{"compound": "Nb2AsP", "space_group": "Imm2", "system": "(010) surface, 3.4 Å film", "method": "DFT-PBEsol", "average nearest-neighbor distance ⟨dNN⟩ [Å]": 2.430, "slab thickness between the outermost nuclei [Å]": 4.788, "smallest interatomic separation [Å]": 2.393}
{"compound": "2H-WSSe", "system": "two-dimensional crystal, 4 layers", "method": "r2SCAN+D3(BJ)", "average nearest-neighbor distance ⟨dNN⟩ [Å]": 2.450, "out-of-plane distance between the outermost atoms [Å]": 22.36, "average interlayer distance d [Å]": 6.377}
{"compound": "rhombohedral Ga₃Al₂P₂As₃(112̄0) surface", "space_group": "R3m", "system": "4.0 Å film", "method": "DFT-PBE", "average nearest-neighbor distance ⟨dNN⟩ [Å]": 2.369, "slab thickness between the outermost nuclei [Å]": 2.623, "smallest interatomic separation [Å]": 2.302}
{"compound": "monoclinic Zr₆CN₅(1 0 0) surface", "space_group": "C2/m", "system": "9.8 Å film", "method": "DFT-PBE", "average nearest-neighbor distance ⟨dNN⟩ [Å]": 2.230, "slab thickness between the outermost nuclei [Å]": 7.996, "smallest interatomic separation [Å]": 2.182}
{"compound": "monoclinic TiNbCN(0 1 0) surface", "space_group": "C2/m", "system": "6.1 Å film", "method": "DFT-r2SCAN", "average nearest-neighbor distance ⟨dNN⟩ [Å]": 2.044, "slab thickness between the outermost nuclei [Å]": 4.654, "smallest interatomic separation [Å]": 1.969}
{"compound": "rhombohedral CoFe(101̄0) surface", "space_group": "R3̄m", "system": "5.7 Å film", "method": "DFT-PBEsol", "average nearest-neighbor distance ⟨dNN⟩ [Å]": 2.379, "slab thickness between the outermost nuclei [Å]": 4.766, "smallest interatomic separation [Å]": 2.328}
{"compound": "HfNb3S8", "space_group": "P-3m1", "system": "sheet, 1 layer", "method": "PBE+D3(BJ)", "average nearest-neighbor distance ⟨dNN⟩ [Å]": 2.483, "out-of-plane distance between the outermost atoms [Å]": 3.072, "lattice constant a [Å]": 6.796}
{"compound": "rhombohedral Ti₂CN(112̄0) surface", "space_group": "R3̄m", "system": "4.5 Å film", "method": "DFT (LDA)", "average nearest-neighbor distance ⟨dNN⟩ [Å]": 2.053, "slab thickness between the outermost nuclei [Å]": 3.062, "smallest interatomic separation [Å]": 2.004}
{"compound": "β-iron monoboride(0 0 1) surface", "space_group": "Pnma", "system": "5.9 Å film", "method": "DFT-PBEsol", "average nearest-neighbor distance ⟨dNN⟩ [Å]": 1.894, "slab thickness between the outermost nuclei [Å]": 4.898, "smallest interatomic separation [Å]": 1.678}
{"compound": "rhombohedral PtCoOSe(112̄0) surface", "space_group": "R3m", "system": "4.6 Å film", "method": "DFT-PBEsol", "average nearest-neighbor distance ⟨dNN⟩ [Å]": 1.995, "slab thickness between the outermost nuclei [Å]": 3.664, "smallest interatomic separation [Å]": 1.848}
{"compound": "monoclinic GaAl₃PSb₃(0 1 0) surface", "space_group": "Cm", "system": "6.3 Å film", "method": "DFT-PBEsol", "average nearest-neighbor distance ⟨dNN⟩ [Å]": 2.510, "slab thickness between the outermost nuclei [Å]": 4.959, "smallest interatomic separation [Å]": 2.332}
{"compound": "Hf₄SeS₇", "system": "two-dimensional crystal", "method": "DFT (LDA)", "average nearest-neighbor distance ⟨dNN⟩ [Å]": 2.523, "out-of-plane distance between the outermost atoms [Å]": 3.059, "lattice constant a [Å]": 7.178, "mean bond length at the S site for 3-fold coordination [Å]": 2.516, "mean bond length at the Se site for 3-fold coordination [Å]": 2.646}